Calculations on a (021) slab of ZrFe<sub>4</sub>Si<sub>2</sub> (zirconium iron silicide) (No. 58) with DFT (r2SCAN) yield a surface energy of 2.34 J/m2. With DFT (r2SCAN), we obtain for a (100) slab of rutile iron dioxide a surface energy of 0.56 J/m2. Calculations on a (110) slab of Th<sub>2</sub>NiC<sub>2</sub> (thorium nickel carbide) (No. 139) (non-spin-polarized) with DFT (r2SCAN) yield a surface energy of 1.17 J/m2. With DFT-PBEsol, we obtain for a (011) slab of intermetallic NbCrSn<sub>4</sub> (No. 22) a surface energy of 1.07 J/m2. With DFT (r2SCAN), we obtain for the (10-13) surface of BaCO3 (P-6c2) a surface energy of 0.21 J/m2. With DFT (r2SCAN), we obtain for a (102) slab of intermetallic NiPd<sub>2</sub>Zn (No. 123) a surface energy of 1.55 J/m2. Calculations on a (131) slab of LaThCo<sub>4</sub>B<sub>4</sub> (lanthanum thorium cobalt boride) (No. 65) (non-spin-polarized) with DFT (r2SCAN) yield a surface energy of 2.05 J/m2. Calculations on a (010) slab of C<sub>2</sub>GeHf<sub>3</sub> (No. 63) with DFT (r2SCAN) yield a surface energy of 0.53 J/m2. Calculations on a (21-31) slab of Ni<sub>8</sub>Be<sub>3</sub>AlSi<sub>4</sub> (nickel beryllium aluminum silicide) (No. 146) (non-spin-polarized) with DFT (r2SCAN) yield a surface energy of 2.29 J/m2. With DFT (r2SCAN), we obtain for a (010) slab of WFe<sub>5</sub>P<sub>3</sub> (tungsten iron phosphide) (No. 38) a surface energy of 1.45 J/m2. With r2SCAN+rVV10, we obtain for a (101) slab of AgHg<sub>2</sub>AlSe<sub>4</sub> (silver mercury aluminum selenide) (No. 121) (remark: perhaps lowered by a distortion) a surface energy of 0.35 J/m2. Calculations on a (101) slab of Ba<sub>4</sub>FMn<sub>2</sub>O<sub>10</sub>SbSc (No. 109) with DFT (r2SCAN) (remark: may be polar) yield a surface energy of 0.99 J/m2. Calculations on the (213) surface of Cu3VO4 (I-42m) with r2SCAN+U+rVV10 (remark: perhaps lowered by a distortion) yield a surface energy of 0.81 J/m2. Calculations on the (111) surface of SrLaMnSbO6 (Pc) with r2SCAN+U yield a surface energy of 1.26 J/m2. Calculations on a (111) slab of BLi<sub>2</sub>NO (No. 59) with DFT (r2SCAN) yield a surface energy of 0.44 J/m2. With DFT (r2SCAN), we obtain for a (310) slab of RbCo<sub>3</sub>Ru<sub>4</sub>O<sub>12</sub> (rubidium cobalt ruthenium oxide) (No. 204) a surface energy of 1.38 J/m2.